* Sc(BF4)3 in #176: r²SCAN mean electron effective mass 12.00 m_e
* K6SbO5Br in #216: r2SCAN+rVV10 mean electron effective mass 0.50 m_e
* NaLiHfO3 in C2/c: r²SCAN mean electron effective mass 0.85 m_e
* C15H18O3S2 in Cc: r2SCAN+rVV10 mean electron effective mass 17.00 m_e
* calcium gallate (CaGa2O4) in #40: r²SCAN mean electron effective mass 0.39 m_e
* Ca2Mg2As3 in #12: r²SCAN mean electron effective mass 0.55 m_e
* KSr3IrO6 in R-3c: r²SCAN mean electron effective mass 6.40 m_e
* C4H8CdCl2N8 in #14: r2SCAN+rVV10 mean electron effective mass 0.97 m_e
* C20H20I3N4O2Re in #2: r2SCAN+rVV10 mean electron effective mass 9.90 m_e
* C9H14Br5Cu2N in #2: r2SCAN+rVV10 mean electron effective mass 17.00 m_e
* Na2MgSi in #194: r²SCAN mean electron effective mass 0.28 m_e
* manganese(II) telluride (MnTe) in #62: r2SCAN+rVV10 mean electron effective mass 2.60 m_e
* DyTmAg2Te4 in #35: r2SCAN+rVV10 mean electron effective mass 0.59 m_e
* Ba4HfN4 in #2: r²SCAN mean electron effective mass 0.82 m_e
* Pd2P2O7 in C2/c: r²SCAN mean electron effective mass 1.50 m_e
* CuInZrSe3 in Cmcm: r²SCAN mean electron effective mass 0.64 m_e
* Tl2MnSiSe4 in #121: r2SCAN+rVV10 mean electron effective mass 0.34 m_e
* cyclotriborazane (B3N3H12): r2SCAN+rVV10 mean electron effective mass 1.50 m_e
* rock-salt barium sulphide: r2SCAN+rVV10 mean electron effective mass 0.44 m_e
* CsLiTiO3 in Cmcm: r²SCAN mean electron effective mass 2.00 m_e
* K3MoO3(PO4) in #12: r²SCAN mean electron effective mass 6.70 m_e
* EuMgH4 in #36: r²SCAN mean electron effective mass 0.90 m_e
* Ba3Fe2TeO9 in P63mc: r2SCAN+U mean electron effective mass 4.70 m_e
* Sb2AsP in Cm: r2SCAN+rVV10 mean electron effective mass 0.41 m_e